Simulation summary

formula, system, theory, remark, gas-phase electronic part of the Gibbs energy barrier at 25 °C [kJ/mol], continuum solvation part of the Gibbs energy barrier at 25 °C [kJ/mol], zero-point part of the Gibbs energy barrier at 25 °C [kJ/mol], thermal enthalpy part of the Gibbs energy barrier at 25 °C [kJ/mol], entropic (-TΔS) part of the Gibbs energy barrier at 25 °C [kJ/mol]
aqueous cleavage of the In-N bond of [In(OH)3-NH2]⁻ (a cluster model of InN in an alkali) by HF with H3O⁺, "microsolvated by 3 additional H2O, c(preassociated etchant) = 1 mol/L, entering ligand first adds to the metal center", ωB97M-V/SMD//B3LYP-D4, "this method missed its lab check; the metal has fewer neighbors than in many solids, so may react far more easily than its film; the metal may hold too few waters; ωB97M-V's barriers on metals are below measured ones", 25.6, 23.2, -1.9, -0.3, 0.3
the aqueous cleavage of the Si-O bond of Si(OH)3-OSi(OH)F2 (a cluster model of SiO2) by water, "3 further explicit waters, in pure water, associative path", ωB97M-V/SMD//B3LYP-D4, this method missed its lab check, 4.1, -11.0, 20.1, -8.0, 62.7
acid hydrolysis of the Si–C bond in the low-k organosilicate cluster model Si(OH)2F-CH3 by aqueous H3O⁺, "associative pathway, 3 additional explicit waters, etchant concentration 1 mol/L", ωB97M-V/SMD//B3LYP-D4, "this method missed its lab check; probably too high, as the hydronium must stay beside the bond", 122.2, 4.7, 7.0, -5.7, 64.6
aqueous cleavage of the Ge-O bond of GeH2(GeH3)-OH (a cluster model of germanium) by H2O2 (keeping its O-O bond), "associative pathway, 3 additional explicit waters, etchant concentration 1 mol/L", ωB97M-V/SMD//B3LYP-D4, this method missed its lab check, 10.6, 32.5, 0.6, -2.6, 57.4
aqueous reaction of H3PO4 with Si(NH2)3–NH2 (a molecular model of silicon nitride) to cleave the Si–N linkage, "associative pathway, 3 additional explicit waters, etchant concentration 1 mol/L", ωB97M-V/SMD//B3LYP-D4, this method missed its lab check; ωB97M-V's Si-N barriers are far below those from measured etch rates, 110.5, -75.1, 4.2, -1.8, 3.4
"aqueous cleavage of the Si-C bond of SiF-CH2 at a corner of the cage Si4(CH2)6, whose other corners bear H (a cluster model of SiC) by acid hydrolysis with H3O⁺", "3 additional explicit water molecules, 1 M etchant, direct pathway without adduct formation", ωB97M-V/SMD//B3LYP-D4, "this method missed its lab check; probably too high, as the hydronium must stay beside the bond", 68.2, 65.6, -2.0, 5.6, 41.5
the aqueous cleavage of the In-P bond of InCl2(H2O)-PH2 (a cluster model of InP) by OH⁻, "3 further explicit waters, etchant at 1 mol/L, hydrolysis", ωB97M-V/SMD//B3LYP-D4, "this method missed its lab check; the metal has fewer neighbors than in many solids, so may react far more easily than its film; the metal may hold too few waters; ωB97M-V's barriers on metals are below measured ones", 163.1, -53.7, -12.2, -3.7, 8.2
H3PO4-induced splitting of GeH2(SiH3)-SiH3 (SiGe model cluster) at its Ge–Si bond under aqueous conditions, "3 additional explicit water molecules, 1 M etchant, direct pathway without adduct formation", ωB97M-V/SMD//B3LYP-D4, this method missed its lab check; ωB97M-V's barriers for Ge and SiGe are far above those from measured etch rates, 86.8, 46.1, -3.5, -2.3, 58.9
"aqueous cleavage of the Si-O bond of Si(OH)-O at a corner of the cube Si8O12, whose other corners bear H (a cluster model of SiO2) by HF with H3O⁺", "3 additional explicit water molecules, 1 M preassociated etchant, associative pathway", ωB97M-V/SMD//B3LYP-D4, this method missed its lab check, 7.1, 18.7, 7.4, 3.6, 48.5
aqueous cleavage of the Si-O bond of Si(CH3)3-OSi(OH)3 (a cluster model of a silylated oxide or low-k film) by HO2⁻ (keeping its O-O bond), "associative pathway, 3 additional explicit waters, etchant concentration 1 mol/L", ωB97M-V/SMD//B3LYP-D4, this method missed its lab check, 59.6, 9.3, 0.6, -1.6, 5.8
the aqueous cleavage of the Zr-N bond of ZrF3-NHZr(OH)3 (a cluster model of the oxidised surface of a nitride of Zr) by F⁻, "3 further explicit waters, etchant at 1 mol/L, a path on which the metal first binds the new group", ωB97M-V/SMD//B3LYP-D4, "this method missed its lab check; the metal has fewer neighbors than in many solids, so may react far more easily than its film; the metal may hold too few waters; ωB97M-V's barriers on metals are below measured ones; forms with a further bridge, which can be much lower, were left out", 76.4, -3.8, 4.4, -6.1, 13.0
aqueous cleavage of the Ga-O bond of [Ga(OH)3-OSi(OH)3]⁻ (a cluster model of a silicate of Ga) by HF with H3O⁺, "microsolvated by 3 additional H2O, c(preassociated etchant) = 1 mol/L, entering ligand first adds to the metal center", ωB97M-V/SMD//B3LYP-D4, "this method missed its lab check; the metal has fewer neighbors than in many solids, so may react far more easily than its film; the metal may hold too few waters; ωB97M-V's barriers on metals are below measured ones; forms with a further bridge, which can be much lower, were left out", 39.2, -2.9, -7.1, -0.5, -0.8
aqueous cleavage of the Si-Si bond of Si(SiH3)(CH3)(OH)-SiH3 (a cluster model of silicon with carbon) by HF2⁻, "associative pathway, 3 additional explicit waters, etchant concentration 1 mol/L", ωB97M-V/SMD//B3LYP-D4, this method missed its lab check, -84.7, 88.5, 6.7, 0.1, 52.7
NH2O⁻-induced splitting of the Si–N bond of the water-solvated silicon nitride cluster Si(NHSiH3)2F-NHSiH3, "associative pathway, 3 additional explicit waters, etchant concentration 1 mol/L", ωB97M-V/SMD//B3LYP-D4, this method missed its lab check; ωB97M-V's Si-N barriers are far below those from measured etch rates, 102.4, -28.5, -8.7, 0.7, -6.2
"aqueous Ge(OH)3-OGe(OH)3 + Cl⁻ reaction (Ge–O cleavage, GeO2 cluster model)", "associative pathway, 3 additional explicit waters, etchant concentration 1 mol/L", ωB97M-V/SMD//B3LYP-D4, this method missed its lab check, 83.7, -7.3, -3.4, -0.3, -1.3
aqueous cleavage of the Si-Ge bond of Si(OSiH3)3-GeH3 (a cluster model of SiGe under its native oxide) by water, associative reaction in pure water with 3 more waters included explicitly, ωB97M-V/SMD//B3LYP-D4, this method missed its lab check; ωB97M-V's barriers for Ge and SiGe are far above those from measured etch rates, 103.5, -63.8, 2.4, -1.1, 51.3
Si–N bond cleavage by F⁻ in the silicon nitride cluster model Si(NH2)3-NHSiH3 in aqueous solution, "associative pathway, 3 additional explicit waters, etchant concentration 1 mol/L", ωB97M-V/SMD//B3LYP-D4, this method missed its lab check; ωB97M-V's Si-N barriers are far below those from measured etch rates, 2.6, 10.2, 12.7, -5.4, 65.3
"Si(CH3)3–OH + HF2⁻(aq) (Si–O cleavage, low-k SiCOH cluster model)", "3 additional explicit water molecules, 1 M etchant, direct pathway without adduct formation", ωB97M-V/SMD//B3LYP-D4, this method missed its lab check, 10.8, 14.7, 4.8, 3.5, 43.6
F⁻-induced Si–Si bond scission in the silicon model cluster Si(OH)2F–SiH3 in water, "associative pathway, 3 additional explicit waters, etchant concentration 1 mol/L", ωB97M-V/SMD//B3LYP-D4, this method missed its lab check, 56.2, 4.9, -9.2, 0.4, -1.9
"H2NCH2CH2NH2-assisted aqueous reaction Si(NH2)2F-NHSiH3 + H2O (Si–N cleavage, silicon nitride cluster model)", "associative pathway, 3 additional explicit waters, etchant concentration 1 mol/L", ωB97M-V/SMD//B3LYP-D4, "this method missed its lab check; probably overstates the barrier, as another protonated group would leave first; ωB97M-V's Si-N barriers are far below those from measured etch rates", 102.1, -50.9, -2.9, -6.0, 14.1
the aqueous cleavage of the Ti-O bond of TiF3-OTi(OH)3 (a cluster model of TiO2) by F⁻, "3 further explicit waters, etchant at 1 mol/L, a path on which the metal first binds the new group", ωB97M-V/SMD//B3LYP-D4, "this method missed its lab check; the metal has fewer neighbors than in many solids, so may react far more easily than its film; the metal may hold too few waters; ωB97M-V's barriers on metals are below measured ones; forms with a further bridge, which can be much lower, were left out", 100.4, -45.1, -7.1, -3.9, 6.8
attack of aqueous HF on Ge(SiH3)F2–H (molecular model of SiGe) with Ge–H bond rupture, "associative pathway, 3 additional explicit waters, etchant concentration 1 mol/L", ωB97M-V/SMD//B3LYP-D4, this method missed its lab check; ωB97M-V's barriers for Ge and SiGe are far above those from measured etch rates, 60.5, 13.2, -3.3, 2.0, 46.4
aqueous-phase scission of the gallium–oxygen bond in GaF2(H2O)-OGa(OH)2(H2O) (a molecular model for Ga2O3) by H2O2 (whose oxygen–oxygen bond stays intact), "1 M etchant, 3 more waters treated explicitly, bond from the metal to the incoming group forms first", ωB97M-V/SMD//B3LYP-D4, "this method missed its lab check; the metal has fewer neighbors than in many solids, so may react far more easily than its film; the metal may hold too few waters; ωB97M-V's barriers on metals are below measured ones; forms with a further bridge, which can be much lower, were left out", 73.3, -32.2, 1.3, -5.0, 11.3
the aqueous cleavage of the Si-O bond of SiH3-OSiH3 (a cluster model of hydrogen silsesquioxane) by HF2⁻, "3 further explicit waters, etchant at 1 mol/L, associative path", ωB97M-V/SMD//B3LYP-D4, this method missed its lab check, -29.2, 36.2, 5.3, -0.1, 48.3